Calculated properties

formula & symmetry & method & Hill shear modulus [GPa] & modulus of elasticity (Hill average) [GPa] & C11 [GPa] & C12 [GPa] & C13 [GPa] & C33 [GPa] \\
\hline
Ca4InSb & P4/mmm & PET-MAD-S 1.6 (machine-learned potential) & 18.20 & 45.91 & 51.04 & 27.64 & 16.31 & 65.70 \\